r2SCAN with semicore states predicts that a Zn atom (bonded to 4 O at 1.91 to 2.07 Å) in InGaZnO4 in a low-density amorphous state at 4.75 g/cm³ (undefected host, quenched structure no. 7) (remark: such values missed their lab check; a learned potential made the glass) has a ⁶⁷Zn quadrupole coupling constant (C_Q) of -20.3 MHz.
r2SCAN meta-GGA gives a dangling bond on a Si atom bound to one O and two other Si atoms in the vicinity of the interface of HfO2-capped nitrided SiO2 on Si(001) (0.4 Å into the silicon from its lower (001) interface with SiO2 (interface 4)) (remark: one site in one model; shallow levels aren't counted) an equilibrium charge state for any Fermi level position in the Si gap of 0.00 e.
HSE06 + Boltzmann transport with a constant mean free path predicts that BaCd11 (I41/amd, #141) (crystal structure from r2SCAN) (remark: the same calculation in r2SCAN missed its lab check; the mean Hall coefficient's sign depends on the scattering that is assumed) has an ordinary low-field Hall coefficient R_H for B ∥ a at 295 K (negative for electrons) of 3.13 ×10⁻¹⁰ m³/C, a low-field ordinary R_H (295 K, H ∥ c) of -4.50 ×10⁻¹⁰ m³/C and a directional mean of the ordinary Hall coefficient for ω_cτ ≪ 1 at 295 K (R_H < 0 for electrons) of 0.584 ×10⁻¹⁰ m³/C.
transition-state theory on rev-vdW-DF2//r2SCAN+rVV10 gives the reaction Ru(EtCp)2 → C14H17Ru* + H* (by C-H scission; Ru(EtCp)2 = bis(ethylcyclopentadienyl)ruthenium) at a full inhibitor layer of diethyl sulfide (bound by Et2S → C4H9S* + ½ H2; 2.7 per nm²), less one molecule per cell, on bare Cu(111) slab (1.48 nm² supercell, gas pressure 10 Pa) (remark: not checked against measurements; assumes that the H is carried off; the inhibitors move aside, over an unknown barrier; with estimated vibrations) a lg(r_net / s⁻¹) per site, competing pathways excluded, T = 150 °C of -7.1, a lg(r_net / s⁻¹) per site, competing pathways excluded, T = 250 °C of -5.9 and a lg(r_net / s⁻¹) per site, competing pathways excluded, T = 350 °C of -5.0.
transition-state theory on optB88-vdW//r2SCAN+rVV10 predicts that the reaction OH* + H2 → H* + H2O on disordered RuO2 layer on Ru(0001), with 3.8 OH per nm² (a model of ruthenium's native oxide) (1.57 nm² cell, gas at 10 Pa) (remark: r2SCAN+rVV10 missed its lab check on barriers; its electronic state is in doubt; one patch of a glass that a learned potential made) has a lg(r_net / s⁻¹) per site, competing pathways excluded, T = 150 °C of -4.0, a lg(r_net / s⁻¹) per site, competing pathways excluded, T = 250 °C of -2.8, a lg(r_net / s⁻¹) per site, competing pathways excluded, T = 350 °C of -2.0 and a lg(r_net / s⁻¹) per site, competing pathways excluded, T = 450 °C of -1.4.
r2SCAN-D4/SMD//B3LYP-D4 with no outer waters gives [Ru(NH2OH)(H2O)5]³⁺ + NH2OH ⇌ [Ru(NH2OH)2(H2O)4]³⁺ + H2O in water (ligand, in any protonation state: hydroxylamine) (remark: the same calculation in ωB97M-V/SMD missed its lab check; the method's mean absolute error on like measurements is 8.8 log units) a log K for binding at 25 °C of 11.0.
rev-vdW-DF2 gives Ti on Fe(100) in pseudomorphic registry (remark: the same calculation in r2SCAN+rVV10 missed its lab check on wetting; the program warned about an electronic state) a per-atom energy of added monolayer 2 with the unstrained bulk metal as zero of 0.02 eV and a per-atom energy of added monolayer 3 with the unstrained bulk metal as zero of 0.08 eV.
r2SCAN ΔSCF predicts that an O atom (neighbours Ga at 1.80 Å (which has 4 O), Ga at 1.87 Å (5 O), In at 2.19 Å (6 O); 2.49 Å from the defect) at an O vacancy (charge +2; the missing O was bonded to 2 In and 2 Ga; nearest metals In at 2.1 Å, Ga at 2.4 Å, Ga at 2.5 Å, In at 2.5 Å and Ga at 3.6 Å) in amorphous InGaO_x (In/Ga = 1/2) (remark: not checked against measurements; a learned potential made the glass; without the cell's charged background, about 0.2 eV higher per unit of positive charge) has an O 1s core-level shift (CLS) from the mean O binding energy in the pristine film of 0.25 eV.